## KAlICl3 in Pna21
DD-r2SCANH with spin-orbit coupling results
difference between the lowest direct and fundamental band gaps (E_dir − Eg) in DD-r2SCANH: 0.02 eV

## orthorhombic Mg2HfSe4 in Cmmm, orthorhombic
r2SCAN meta-GGA results
net spin moment: 0.00 Bohr magnetons per atom